First-principles data

We ran PET-OMAD-S (machine-learned potential) on Ga<sub>6</sub>PAs<sub>4</sub>Sb (No. 146) and found that its lowest zone-center optical phonon frequency (negative if imaginary) is 51.02 cm⁻¹.